LAK on r2SCAN geometries run on a-InGaZnO (In:Ga:Zn = 2:2:1), Ga atom (bonded to 4 O at 1.84 to 1.87 Å) (the lower in coupling of 2 such), quenched structure 8, no defects (remark: such values missed their lab check; a learned potential made the glass) finished: ⁷¹Ga NMR quadrupolar coupling parameter C_Q = 6.3 MHz
r2SCAN run on tetragonal (P42/nmc) ZrO2 with Er on 6.25% of the cation sites and compensating vacancies on 1.56% of the O sites, clamped to the polar phase's (111) plane at 0% biaxial strain, in its own lowest orientation, one quasi-random Zr30Er2O63 cell (remark: not checked against measurements) finished: average high-frequency dielectric constant ε∞ = 5.00
PBE0-D3(BJ)/SMD//B3LYP-D4 with no outer waters run on aqueous complexation reaction [RuO(H2O)5]2+ + NH3 = [RuO(NH3)(H2O)4]2+ + H2O (remark: not checked against measurements, and ωB97M-V/SMD's mean absolute error on binding constants is 8.1 log units) finished: common logarithm of the reaction equilibrium constant at 25 °C = 13.5
B2GP-PLYP-D3(BJ)//ωB97X-D3(BJ) run on gas-phase reaction e + IrCl3Br → IrCl2Br + Cl⁺ + 2e (remark: not checked against measurements; a ground state's spin is unsure) finished: 0 K thermochemical limit for the reaction = 15.10 eV